Computed values

Task: estimate the PBEsol result for ZrNa2Cl6 (#87) (remark: doubtful).
Answer: hole effective mass mh* harmonically averaged over directions 2.122 mₑ

Task: estimate the PET-OMat-S+D3(BJ) (machine-learned potential) result for InGaAl2N4 (P-42m).
Answer: ΔHf -0.88 eV atom⁻¹